Computed values

MnAl2O4 spinel (Fd-3m) (temperature: 100) was studied in r2SCAN+U (remark: without scattering by spins), where its lattice thermal conductivity in its best direction at 100 K by the Boltzmann equation in r2SCAN+U equals 169.91 W/(m K), its mean lattice thermal conductivity with one isotope of each element at 100 K by the Boltzmann equation in r2SCAN+U equals 170.24 W/(m K), its lattice thermal conductivity along a at 100 K by the Boltzmann equation in r2SCAN+U equals 169.91 W/(m K), its lattice thermal conductivity along b at 100 K by the Boltzmann equation in r2SCAN+U equals 169.91 W/(m K) and its lattice thermal conductivity along c at 100 K by the Boltzmann equation in r2SCAN+U equals 169.91 W/(m K).